DFT results

| crystal | symmetry | theory | energy relative to the composition-weighted average of IrSbTe and CoSbTe in their P213 forms [meV per atom] |
|---|---|---|---|
| CoIrSb₂Te₂ | P2₁ | vdW-DF3-opt1 | 8.676 |